Q: What does LDA give for wurtzite GaN with Y on 16.7% of the cation sites ((0001) film at 0% biaxial strain, one quasi-random Ga40Y8N48 cell, uniform polarization reversal through the layered hexagonal structure) (remark: not checked against measurements)?
A: The ferroelectric switching barrier is 442.2 meV per formula unit and the total energy change on polarization reversal with the dopant configuration frozen is 2.8 meV per formula unit.

Task: estimate the r2SCAN+rVV10 result for wurtzite AlN with Sc on 50% of the cation sites ((0001) film at +2% biaxial strain, one quasi-random Al24Sc24N48 cell, uniform polarization reversal through the layered hexagonal structure) (remark: not checked against measurements).
Answer: ferroelectric switching barrier 14.2 meV per formula unit and total energy change on polarization reversal with the dopant configuration frozen 0.5 meV per formula unit

Q: What does HSE06 on r2SCAN+rVV10 geometries give for polar orthorhombic (Pca21) ZrO$_2$ with Gd on 6.25% of the cation sites and compensating vacancies on 1.56% of the O sites (0% biaxially strained (111) film, disorder represented by a single Zr$_{30}$Gd$_2$O$_{63}$ SQS, concerted polarization flip along the tetragonal pathway) (remark: not checked against measurements)?
A: The ferroelectric switching barrier is 27.6 meV per formula unit.

Task: estimate the HSE06 on r2SCAN+rVV10 geometries result for wurtzite AlN alloyed with B at 8.33% of the cation sites ((0001) thin film, +2% epitaxial strain, one Al$_{44}$B$_4$N$_{48}$ SQS supercell, lowest unconstrained path found for ferroelectric switching of 48 f.u.) (remark: not checked against measurements).
Answer: ferroelectric switching barrier 75.4 meV per formula unit

Task: estimate the r2SCAN+rVV10 result for Ti-substituted Pca2₁ ZrO$_2$, 6.25% of cation sites ((001) layer under equibiaxial strain of +1%, one Zr$_{30}$Ti$_2$O$_{64}$ special quasi-random cell, domain-wall-free switching through Pbcm with oxygen displaced across the cation layers) (remark: not checked against measurements).
Answer: ferroelectric switching barrier 129.0 meV per formula unit, total energy change on polarization reversal with the dopant configuration frozen 0.2 meV per formula unit and half of the polarisation reversal 2P_s along the c-axis 71.7 μC cm⁻²

Task: estimate the r²SCAN result for polar orthorhombic (Pca21) Hf$_{0.5}$Zr$_{0.5}$O$_2$ with Gd on 6.25% of the cation sites and compensating vacancies on 1.56% of the O sites (-2% biaxially strained (001) film, disorder represented by a single Hf$_{15}$Zr$_{15}$Gd$_2$O$_{63}$ SQS, concerted polarization flip along the tetragonal pathway) (remark: not checked against measurements).
Answer: ferroelectric switching barrier 47.6 meV per formula unit, total energy change on polarization reversal with the dopant configuration frozen 24.0 meV per formula unit and half of the polarisation reversal 2P_s along the c-axis 52.7 μC cm⁻²

Task: estimate the r²SCAN result for wurtzite Al$_{0.67}$Sc$_{0.33}$N alloyed with In at 4.17% of the cation sites (zero stress, one Al$_{30}$Sc$_{16}$In$_2$N$_{48}$ SQS supercell, best unconstrained minimum-energy path found for switching 48 f.u.) (remark: not checked against measurements).
Answer: ferroelectric switching barrier 64.4 meV per formula unit

Task: estimate the LDA result for wurtzite AlN alloyed with Lu at 33.3% of the cation sites (film orientation (0001), biaxial strain 0%, one Al$_{32}$Lu$_{16}$N$_{48}$ SQS, switching path: uniform, via layered hexagonal) (remark: not checked against measurements).
Answer: ferroelectric switching barrier 283.0 meV per formula unit, total energy change on polarization reversal with the dopant configuration frozen 1.9 meV per formula unit and half of the polarisation reversal 2P_s along the c-axis 109.4 μC cm⁻²

Q: What does HSE06 on r2SCAN+rVV10 geometries give for ZrO$_2$, polar orthorhombic phase (Pca21) ((111) thin film, +2% epitaxial strain, lowest unconstrained path found for ferroelectric switching of 32 f.u.) (remark: not checked against measurements)?
A: The ferroelectric switching barrier is 24.2 meV per formula unit.

Q: What does LDA give for polar orthorhombic (Pca21) ZrO$_2$ with Sb on 18.8% of the cation sites and compensating vacancies on 4.69% of the O sites (stress-free, single Zr$_{26}$Sb$_6$O$_{61}$ special quasirandom structure, collective polarization reversal through the Pbcm intermediate with oxygen crossing the cation planes) (remark: not checked against measurements)?
A: The ferroelectric switching barrier is 140.5 meV per formula unit, the total energy change on polarization reversal with the dopant configuration frozen is 45.3 meV per formula unit and the half of the polarisation reversal 2P_s along the c-axis is 72.2 μC cm⁻².

Task: estimate the GGA-PBEsol result for Sn-substituted Pca2₁ HfO$_2$, 3.12% of cation sites (stress-free, one Hf$_{31}$SnO$_{64}$ SQS, homogeneous ferroelectric reversal along the tetragonal-mediated path) (remark: not checked against measurements).
Answer: ferroelectric switching barrier 76.9 meV per formula unit, total energy change on polarization reversal with the dopant configuration frozen 0.0 meV per formula unit and half of the polarisation reversal 2P_s along the c-axis 53.7 μC cm⁻²

Task: estimate the HSE06 on r2SCAN+rVV10 geometries result for polar orthorhombic (Pca21) ZrO$_2$ with Y on 6.25% of the cation sites and compensating vacancies on 1.56% of the O sites ((111) thin film, 0% epitaxial strain, one Zr$_{30}$Y$_2$O$_{63}$ SQS supercell, lowest unconstrained path found for ferroelectric switching of 32 f.u.) (remark: not checked against measurements).
Answer: ferroelectric switching barrier 28.1 meV per formula unit